{"formula": "Mg2Pb2SSe3", "sg": "P1", "case": "neutral selenium antisite on the sulfur site (Se_S) (next to 2 Mg and 4 Pb), vs. pure elements, 32 atoms/cell", "xc": "PBEsol", "defect formation enthalpy ΔHf [eV]": 0.14}
{"formula": "Si2GeO6", "sg": "C2", "case": "neutral oxygen vacancy (V_O) (site 3 of 3), vs. pure elements, 54 atoms/cell", "xc": "r2SCAN", "defect formation enthalpy ΔHf [eV]": 5.58}